Mg2Zn3SSe4 [Imm2]; GAM; hole mass (harmonic mean over directions) 0.463 m_e
TiNiGe₂ [P4/nmm]; HSE06; density of states within about 0.2 eV of the Fermi level 0.509 states/eV per atom